DFT results

Within DFT (r2SCAN), neutral $\mathrm{V_{Ti}}$ in O3-NaO$_2$Ti (R$\bar{3}$m) (28-atom supercell) is found to have a density of states within about 0.4 eV of the Fermi level of 0.209 states/eV per atom, a spin polarisation near the Fermi level of 79.39 % and a largest spin moment on one atom of 0.459 μB.
Within DFT (LDA), ordered Sn$_{0.375}$Ge$_{0.625}$ (P$\bar{4}$3m) is found to have a density of states within about 0.4 eV of the Fermi level of 0.055 states/eV per atom.
C$_3$Ge$_2$Si$_3$Sn$_2$ (P3m1) was studied in DFT (PBE), where its density of states within about 0.4 eV of the Fermi level equals 0.092 states/eV per atom.
Within DFT (PBE), neutral $\mathrm{Si_{Co}}$ in fluorite-type cobalt disilicide (24-atom supercell) is found to have a density of states within about 0.4 eV of the Fermi level of 0.246 states/eV per atom.
$\mathrm{As_{Se}}$ (site 4 of 7) in Mo$_2$SSe$_7$Ta$_2$ (P3m1) (dopant: As, 4.76%) was studied in r2SCAN+D3(BJ) (remark: doubtful), where its density of states within about 0.4 eV of the Fermi level equals 0.439 states/eV per atom.
Within DFT (PBE), Ga4Sb3As (P-43m) is found to have a density of states within about 0.4 eV of the Fermi level of 0.045 states/eV per atom and an energy of mixing from GaAs and GaSb in the F-43m structure of 21.41 meV/atom.
Neutral $\mathrm{V_{Ta}}$ in ordered Ta$_{0.25}$Nb$_{0.75}$ (Fm$\bar{3}$m) (32-atom supercell) was studied in DFT (r2SCAN), where its density of states within about 0.4 eV of the Fermi level equals 1.185 states/eV per atom.
Neutral $\mathrm{Mo_{Ti}}$ in HfMo$_2$Si$_4$Ti (C2/m) (32-atom supercell) was studied in DFT (PBEsol), where its density of states within about 0.4 eV of the Fermi level equals 0.447 states/eV per atom.
Within DFT (r2SCAN), C$_2$ScTa (R$\bar{3}$m) is found to have a density of states within about 0.4 eV of the Fermi level of 0.139 states/eV per atom.
$\mathrm{N_{S}}$ (site 1 of 4) in Nb$_3$S$_4$Se$_4$Ta (P3m1) (dopant: N, 25%) was studied in r2SCAN+D3(BJ), where its density of states within about 0.4 eV of the Fermi level equals 0.528 states/eV per atom.
Within DFT (r2SCAN), a two-dimensional (2D) nanosheet of SSe$_2$SnTeZr is found to have a density of states within about 0.4 eV of the Fermi level of 0.173 states/eV per atom.
A neutral Cs vacancy in Laves phase CsBi2 (Fd-3m) (24-atom cell) was studied in r2SCAN+D3(BJ) (remark: doubtful), where its density of states within about 0.4 eV of the Fermi level equals 0.361 states/eV per atom.
Within DFT (PBE), $\mathrm{Sn_{Al}}$ in Al$_2$Li$_3$ (R$\bar{3}$m) (+1% equibiaxial strain in (0001) ∥ cubic {111}, replacing 1 in every 14) is found to have a density of states within about 0.4 eV of the Fermi level of 0.181 states/eV per atom.
Within DFT (r2SCAN), $\mathrm{Ti_{Al}}$ in AlHf$_2$Zr (Pmm2) (dopant: Ti, 25%) is found to have a density of states within about 0.4 eV of the Fermi level of 0.859 states/eV per atom.
Within DFT (r2SCAN), FePd4 (R-3m) is found to have a density of states within about 0.4 eV of the Fermi level of 0.932 states/eV per atom, a spin polarisation near the Fermi level of -41.77 % and a largest spin moment on one atom of 3.316 μB.
Neutral $\mathrm{Sr_{i}}$ in ordered Ba$_{0.2}$Sr$_{0.8}$ (R$\bar{3}$m) (35-atom supercell) was studied in optB88-vdW, where its density of states within about 0.4 eV of the Fermi level equals 1.353 states/eV per atom.
Within DFT (LDA), Co4Pt3Pd (Pmmm) is found to have a density of states within about 0.4 eV of the Fermi level of 1.288 states/eV per atom, a spin polarisation near the Fermi level of -49.79 % and a largest spin moment on one atom of 1.764 μB.
Vanadium incorporated on the tungsten sublattice in GeSiW (I4mm) (dopant: V, 11.1%) was studied in DFT (PBEsol), where its density of states within about 0.4 eV of the Fermi level equals 0.231 states/eV per atom.
AlRu (R$\bar{3}$m) was studied in DFT (PBEsol), where its density of states within about 0.4 eV of the Fermi level equals 0.724 states/eV per atom, its Drude plasma energy (mean over directions) equals 7.893 eV, its Drude plasma energy (in the basal plane) equals 7.896 eV, its Drude plasma energy (along c) equals 7.888 eV, its resistivity times mean free path, ρλ (mean over directions) equals 5.502 10⁻¹⁶ Ω m² and its resistivity times mean free path, ρλ (in the basal plane) equals 5.517 10⁻¹⁶ Ω m².
Within DFT (PBEsol), Sc substituting for Al in B2 AlPd (Pm-3m) (1 in 16) is found to have a density of states within about 0.4 eV of the Fermi level of 0.330 states/eV per atom.
Within DFT (PBEsol), Mo$_4$Si$_8$Ti$_3$Zr (C2) is found to have a density of states within about 0.4 eV of the Fermi level of 0.608 states/eV per atom.
InGaAsN (Pmm2) was studied in WC, where its density of states within about 0.4 eV of the Fermi level equals 0.249 states/eV per atom.
Within vdW-DF-cx, $\mathrm{Al_{Si}}$ (5-fold site) in IrLaSi$_3$ (I4mm) (dopant: Al, 3.7%) is found to have a density of states within about 0.4 eV of the Fermi level of 0.324 states/eV per atom.
AsGa$_2$N (P3m1) was studied in DFT (LDA), where its density of states within about 0.4 eV of the Fermi level equals 0.149 states/eV per atom.
Neutral $\mathrm{V_{Ni}}$ in CoNi$_2$RuSi$_8$ (P4/mmm) (24-atom supercell) was studied in DFT (r2SCAN), where its density of states within about 0.4 eV of the Fermi level equals 0.284 states/eV per atom.
Within DFT (PBEsol), pyrite-type NiS2 (Pa-3) is found to have a density of states within about 0.4 eV of the Fermi level of 0.712 states/eV per atom.
LaNi$_2$P$_2$ (I4/mmm) was studied in revPBE, where its density of states within about 0.4 eV of the Fermi level equals 0.467 states/eV per atom.
Within DFT (r2SCAN), $\mathrm{Sb_{Te}}$ in HfSe$_2$Te$_2$Zr (P2/m) (dopant: Sb, 25%) is found to have a density of states within about 0.4 eV of the Fermi level of 0.271 states/eV per atom.
Within DFT (r2SCAN), neutral $\mathrm{V_{Mo}}$ in bcc molybdenum (54-atom supercell) is found to have a density of states within about 0.4 eV of the Fermi level of 0.591 states/eV per atom.
$\mathrm{O_{N}}$ (next to 3 Mo and 3 Ta) in MoN$_3$TaW (P3m1) (1/12 substitution) was studied in DFT (PBE), where its density of states within about 0.4 eV of the Fermi level equals 0.307 states/eV per atom.
Within DFT (PBEsol), neutral $\mathrm{V_{Al}}$ in cubic Laves phase Al$_2$Lu (24-atom supercell) is found to have a density of states within about 0.4 eV of the Fermi level of 0.601 states/eV per atom.
Within DFT (r2SCAN), O substituting for N (next to 3 Hf, 1 Ti and 2 Zr) in Hf2ZrTiN4 (P-1) (1 in 16) is found to have a density of states within about 0.4 eV of the Fermi level of 0.358 states/eV per atom.